Formula & Symmetry & Method & Remark & Highest-frequency Γ mode without LO–TO splitting [cm-1] \\
\hline
rhombohedral InGaNSb & No. 160 & DFT-PBEsol & without LO-TO splitting & 544 \\